DFT results

| Crystal | Space group | Case | Functional | Remark | on-site force constant of H along the softest direction [eV/Å²] | Middle eigenvalue of the on-site force-constant matrix of H [eV/Å²] | on-site force constant of H along the stiffest direction [eV/Å²] |
|---|---|---|---|---|---|---|---|
| zinc-blende GeSi | - | H in an interstitial position, ordered model, charge -1 | r²SCAN | - | 2.4 | 2.4 | 7.4 |
| zinc-blende InAs | F-43m | interstitial H, charge +1 | r²SCAN | the host's gap nearly or wholly closes in this functional; rough, as an atom is too loosely held to be harmonic | 0.5 | 0.5 | 16.4 |
| monoclinic HfO2 | P21/c | interstitial H, charge +1 | HSE | - | 2.2 | 3.3 | 44.3 |
| 4H-SiC | P63mc | H on C's site, 4H polytype, quasi-cubic (k) C site, charge +1, H relaxed off the site | GGA-PBEsol | from a small supercell, whose images affect the defect strongly; rough, as an atom is too loosely held to be harmonic | 2.0 | 2.5 | 11.2 |
| cassiterite (SnO2) | - | H atom occupying an O lattice site, charge +1 | HSE | - | 2.2 | 2.5 | 4.3 |
| wurtzite InN | - | H atom occupying a N lattice site, charge +2 | GGA-PBEsol | the host's gap nearly or wholly closes in this functional; rough, as an atom is too loosely held to be harmonic | 1.1 | 1.1 | 1.2 |
| wurtzite AlN | - | H atom occupying a N lattice site, charge +2 | r²SCAN | - | 2.7 | 3.1 | 3.1 |